r²SCAN ΔSCF predicts that a metal with a share of the trapped electrons at interstitial H (charge -1; with two electrons trapped on metals) in amorphous In-Ga-Zn oxide (In:Ga:Zn = 3:1:1) (remark: not checked against measurements; a learned potential made the glass; most sites may ionize in a larger cell; some sites include a lasting rearrangement of the glass; most sites are probably less stable than at charge +1) has a Ga 2p XPS BE shift variability between sites where the probed atom is Ga (1 SD, n = 5) of 0.25 eV.
r²SCAN ΔSCF predicts that an O atom (of a hydroxyl; neighbours In at 2.13 Å (which has 4 O), In at 2.25 Å (6 O), In at 2.40 Å (6 O); H at 0.978 Å; 0.98 Å from the defect) at an O vacancy holding two H (charge +2; as one H on metal and a hydroxyl; the missing O was bonded to 2 In and 2 Zn; nearest metals In at 1.9 Å, In at 2.1 Å, Zn at 2.4 Å, Zn at 3.1 Å and Ga at 3.6 Å) in InGaZnO4 (amorphous, low density, 5.53 g/cm³) (remark: a learned potential made the glass; without the cell's charged background, about 0.2 eV higher per unit of positive charge) has a ΔE_B(O 1s) with respect to the pristine-film O average of 1.75 eV.
rev-vdW-DF2 gives SiCl2I2 on Ni-terminated δ-Ni2Si(100), axes b < a < c (remark: some starts fell apart, so it may be short-lived) a change in zero-point vibrational energy (ZPVE) upon adsorption of 0.01 eV, a sum of net atomic Bader charges over the adsorbate of 0.08 e, a change in work function due to adsorption of one adsorbate per 1.05 nm² of -0.61 eV and a highest harmonic wavenumber of the adsorbate of 562 cm^-1.
r²SCAN+rVV10 predicts that one He atom in densified vitreous SiO2 (at one cell's limiting aperture, a ring window of 6 Si and 6 O atoms, centered 1.85 Å from the closest atom of the undeformed glass, nearest contact He–O 2.13 Å) (remark: not checked against measurements; the glass is a bond-switching model) has a permeation barrier (highest point on the lowest-barrier path through the glass, relative to the free gas) of 0.69 eV, a bottleneck energy of the easiest diffusion path through the glass, relative to the most stable site of 0.69 eV and a zero-point energy correction to the permeation barrier of 0.07 eV.
ωB97X-D3(BJ) gives the abstraction reaction Al(CH3)2Cl + OH → Al(CH2)(CH3)Cl + H2O in the gas phase an entropy of reaction at 298 K and 1 bar of 4.5 J/(mol K) and a ΔZPE_rxn of 1.0 kJ/mol.
optB88-vdW//rev-vdW-DF2 gives the reaction cyclo[C(CH2CH3)(O)CHCHCHCH]* + O* → cyclo[C(CH2CH3)(O)CHCCHCH]* + OH* on Ir(211) (remark: the same calculation in rev-vdW-DF2 missed its lab check) a barrier height from the separately adsorbed reactants of 2.11 eV.
HISS predicts that a substitutional platinum atom neighboring interstitial hydrogen (Pt_{Si}–H_{i}) in Si (total magnetic moment 1 μB for q = 0 and 0 μB for q = -1) (remark: the spin is unsure; this method missed its lab check) has an acceptor ionization energy (0/−) of 0.85 eV and a charge-state transition level (0/−) under the CBM of 0.57 eV.
r²SCAN+rVV10 predicts that an anatase cell of 8 TiO2 units in which calcium replaces 1 of the titanium atoms and fluorine replaces 2 of the oxygen atoms (lowest-energy configuration in the search, zero-stress geometry, symmetry P-42m, a ≤ b along the parent anatase axes) (remark: not checked against measurements) has an a of 3.782 Å, a lattice parameter b of 3.782 Å, a c-axis length of 10.314 Å and a cell volume divided by the number of formula units of 36.89 Å^3.
transition-state theory on r²SCAN+rVV10 predicts that the reaction Si2Cl6(g) + H* → SiCl3* + SiHCl3(g) (exchange with a surface group; the two bonds swap partners) at a surface Ge atom next to Si on Si(001)-(2×1):H (lateral cell size 2.36 nm²) (remark: not checked against measurements; a lower path may exist) has a log10 of the barrier-crossing rate in s⁻¹ per vacant site from the gas phase at 400 °C and 1 Torr of -13.3, a log10 of the barrier-crossing rate in s⁻¹ per vacant site from the gas phase at 600 °C and 1 Torr of -9.9, a log10 of the barrier-crossing rate in s⁻¹ per vacant site from the gas phase at 800 °C and 1 Torr of -7.8, a log10 of the barrier-crossing rate in s⁻¹ per vacant site from the gas phase at 1000 °C and 1 Torr of -6.3, a log10 of the first-order rate constant in s⁻¹ for barrier crossing from the adsorbed state at 400 °C of -4.0 and a log10 of the first-order rate constant in s⁻¹ for barrier crossing from the adsorbed state at 600 °C of 0.0.
r2SCAN predicts that Hf on Ni's site in B2 NiAl (Pm-3m) (remark: not checked against measurements) has a V_rel of 16.2 Å^3, a slope of the defect formation energy versus biaxial strain in the (001) plane (tensile positive) of -129 meV/% and a strain derivative of the defect formation energy under uniaxial tension along [100] of -39 meV/%.
PBEsol ΔSCF on r²SCAN+rVV10 geometries gives a surface Al atom (bonded to 5 O; 1.2 Å below the adsorbate-free surface's top heavy atom) beside reacted SiI4 (split into I3Si (on Al and O) and I (on Al)) on bare α-Al2O3(0001) (coverage 0.73 per nm²) (remark: its lab check passed, but had no case like this; other products may be lower) a ΔBE(Al 2p3/2) vs. the substrate peak of -0.15 eV.
PBEsol on HSE06 geometries predicts that nickel on the hafnium site (Ni_{Hf}) in baddeleyite-type HfO2 (charge +1, spin 1/2, about C1 symmetry, nucleus: Ni with 6 O at 1.84 to 2.06 Å, part of the defect, 1.95 Å from the atom with the most spin) (remark: a lower, rearranged state exists; the ground state is unsure) has a Voronoi spin population of the atom of 0.008 electrons.
optB86b-vdW predicts that a 3-layer stack of MoSi2N4 in AbBcBbA BcCaCcB CbBaBbC stacking (stacking sequence read from the bottom up, capital letters denote anions) (remark: not checked against measurements) has a Δz between the facing atomic planes of layers 1 and 2 (bottom layer = 1) of 2.987 Å and a Δz between the facing atomic planes of layers 2 and 3 (bottom layer = 1) of 2.886 Å.
HSE06-D3(BJ)//r²SCAN+rVV10 gives the reaction BuPO3H2 → O2P(OH)Bu* + H* (by O-H scission; BuPO3H2 = butylphosphonic acid) on amorphous TiO2 with 4.1 OH/nm² (slab cell with a surface area of 1.46 nm²) (remark: not checked against measurements; one patch of a glass that a learned potential made) an E(adsorbed products) − E(separated reactants) of -2.43 eV.
TASK on r²SCAN geometries predicts that W-doped InGaZnO4 (R3m, 25% of Zn sites substituted, 3.1×10²¹ cm⁻³) (layered Ga/Zn ordering, periodically repeated neutral impurities of C_s symmetry, r2SCAN lattice of the pure host crystal, spin-orbit coupling not included) (remark: not checked against measurements; another form is close in energy, and other methods may prefer it; its carriers are neither clearly free nor bound; the valence band edge is ill-defined) has an energy shift on doping of the lowest component of the split valence band maximum in the majority-spin channel of -1.050 eV, a spectral wt. (lowest VB-edge sublevel, maj. spin) of 9 %, a dopant-induced shift ΔE of the second-lowest sublevel of the majority-spin valence-band edge of -0.501 eV, a majority-spin spectral weight of the second-lowest VBM sublevel of 15 %, a shift on doping of the third-lowest level into which the valence band edge splits (majority spin) of -0.453 eV and a spectral weight of the third-lowest level into which the valence band edge splits (majority spin) of 20 %.
transition-state theory on rev-vdW-DF2//r²SCAN+rVV10 (no better than guessing on published processes) gives the initial uptake of trichloro(cyclopentadienyl)hafnium after the inhibitor acetylacetone (enol) (100 Pa; a layer with a one-molecule gap in each cell wherever it stays) on bare W(110) versus amorphous Si3N4 with surface densities of 4.3 nm⁻² NH2 and 4.3 nm⁻² NH (at 10 Pa precursor) (remark: this method missed its lab check on sticking probabilities; first steps on ideal surfaces, not a film's selectivity; one patch of a glass that a learned potential made; the limits are for a further step that takes 1 s or no time; the slab has a lower form; this approach missed its lab check on selectivity; uptake on W(110) may be too high) a lower limit of the common logarithm of the W(110)-to-Si3N4 uptake-rate ratio at 350 °C of 0.5 and an upper estimate of log10 of the uptake rate on W(110) relative to Si3N4 at 350 °C of 3.7.